First-principles data

formula, symmetry, case, theory, result
Au3Ag4, "Immm, orthorhombic", uniaxial strain ε = +1.2% along [010], SOGGA, mean density of states in a window of roughly ±0.2 eV centred on EF 0.239 states/eV per atom; strain energy per atom 0.512 meV/atom; stress along the uniaxial loading direction (positive for tension) 0.838 GPa
WVCSi, "Pmm2, orthorhombic", -, LDA (VWN), mean density of states in a window of roughly ±0.2 eV centred on EF 0.602 states/eV per atom; mean Fermi velocity ⟨vF⟩ 2.673 10⁵ m/s